First-principles data

According to optB88-vdW, CsRb4CuSb2 (R-3m) has an energy relative to the composition-weighted average of Cs$_5$CuSb$_2$ and Rb$_5$CuSb$_2$ in their R$\bar{3}$m forms of -8.758 meV per atom.